DFT results

Br1 Hg3 Sb1 (space group R-3c) / r2SCAN+rVV10 / DOS at E_F with SOC: 0.22 per eV per atom
Au2 Ga1 Mg3 (space group P4/mmm) / r2SCAN meta-GGA / DOS at E_F with SOC: 0.26 per eV per atom
Mn1 Ni2 Te6 (space group C2/m) / r2SCAN+rVV10 / DOS at E_F with SOC: 0.48 per eV per atom
Ag5 Au4 Ge1 (space group P4/mmm) / r2SCAN meta-GGA / DOS at E_F with SOC: 0.26 per eV per atom
HfTiFe (space group Imma) / r2SCAN meta-GGA / DOS at E_F with SOC: 0.49 per eV per atom / spin-orbit-corrected cohesive energy E_coh: 5.23 eV per atom
Au1 Si1 (space group Cmcm) / r2SCAN meta-GGA / DOS at E_F with SOC: 0.04 per eV per atom
Ag1 Pd2 Sn1 (space group Fm-3m) / r2SCAN meta-GGA / DOS at E_F with SOC: 0.36 per eV per atom
Hf1 Rh4 Sc2 Zn1 (space group R-3m) / r2SCAN meta-GGA / DOS at E_F with SOC: 0.23 per eV per atom / spin-orbit-corrected cohesive energy E_coh: 5.53 eV per atom
Ti2Ni2RhPtAl2 (space group P-4m2) / r2SCAN meta-GGA / DOS at E_F with SOC: 0.36 per eV per atom / spin-orbit-corrected cohesive energy E_coh: 5.33 eV per atom
Hf2 Mn1 Ni3 (space group P63/mmc) / r2SCAN meta-GGA / DOS at E_F with SOC: 0.73 per eV per atom / spin-orbit-corrected cohesive energy E_coh: 5.23 eV per atom
Ag2 Hg2 I3 (space group C2/m) / r2SCAN+rVV10 / DOS at E_F with SOC: 0.12 per eV per atom
Al1 Pt4 Ti3 (space group Pmma) / r2SCAN meta-GGA / DOS at E_F with SOC: 0.66 per eV per atom / spin-orbit-corrected cohesive energy E_coh: 5.74 eV per atom
Ni1 Pt12 Zn3 (space group P4/mmm) / r2SCAN meta-GGA / DOS at E_F with SOC: 0.93 per eV per atom / spin-orbit-corrected cohesive energy E_coh: 4.70 eV per atom
Li1 S4 U1 Zr1 (space group Imma) / r2SCAN meta-GGA / DOS at E_F with SOC: 0.35 per eV per atom
HfTa2B6 (space group P6/mmm) / r2SCAN meta-GGA / DOS at E_F with SOC: 0.24 per eV per atom / spin-orbit-corrected cohesive energy E_coh: 7.28 eV per atom
Mg3Rh2Pt (space group P-3m1) / r2SCAN meta-GGA / DOS at E_F with SOC: 0.38 per eV per atom / spin-orbit-corrected cohesive energy E_coh: 4.10 eV per atom
Au1 Mg4 Zn1 (space group I422) / r2SCAN meta-GGA / DOS at E_F with SOC: 0.31 per eV per atom
C1 Ga1 Nb1 Ta1 (space group P63mc) / r2SCAN meta-GGA / DOS at E_F with SOC: 0.41 per eV per atom
Cu2 Ge4 La3 Pt2 (space group Immm) / r2SCAN meta-GGA / DOS at E_F with SOC: 0.65 per eV per atom
Ir1 Sc1 Y1 (space group Pnma) / r2SCAN meta-GGA / DOS at E_F with SOC: 0.69 per eV per atom / spin-orbit-corrected cohesive energy E_coh: 5.67 eV per atom
YPt2B2 (space group C2/c) / r2SCAN meta-GGA / DOS at E_F with SOC: 0.39 per eV per atom / spin-orbit-corrected cohesive energy E_coh: 6.17 eV per atom
Bi2 La1 Rh1 (space group I4/mmm) / r2SCAN+rVV10 / DOS at E_F with SOC: 0.63 per eV per atom
S5 Th4 Y1 (space group I4/m) / r2SCAN meta-GGA / DOS at E_F with SOC: 0.55 per eV per atom
B2 Ca3 Ir7 (space group R-3m) / r2SCAN meta-GGA / DOS at E_F with SOC: 0.61 per eV per atom / spin-orbit-corrected cohesive energy E_coh: 5.81 eV per atom